Simulation summary

Task: estimate the LDA result for o-HfO₂ (Pca2₁, polar) (epitaxially strained to the (111) plane of the polar phase at -1% biaxial strain, in its own lowest-energy orientation) (remark: not checked against measurements).
Answer: energy relative to the polar orthorhombic Pca2_1 film 0.0 meV per formula unit